Calculated properties

With mTASK, we obtain for Nb(Si) (site 1 of 2) in two-layer pseudowollastonite (CaSiO3) (substitution level 1/6) a total magnetic moment per cell of 1 μB.

Calculations on V(N)^× (site 6 of 8) in ZnN6 (zinc nitride) (C2) (42-atom supercell) with LDA yield a total magnetic moment per cell of 1 μB and a maximum site-projected spin moment of 0.415 μB.

Calculations on Te substituting for Al in Al2O3 (Pbcn) (1 in 16) with r²SCAN yield a total magnetic moment per cell of 1 μB and a maximum site-projected spin moment of 0.219 μB.

Calculations on Al(P)^× (site 2 of 2) in ordered AlP0.6Sb0.4 (Imm2) (50-atom supercell) with mBEEF (remark: doubtful: the moment doesn't fit the electron count, so bands are partly filled on this k-mesh) yield a total magnetic moment per cell of 1.246 μB and a maximum site-projected spin moment of 0.092 μB.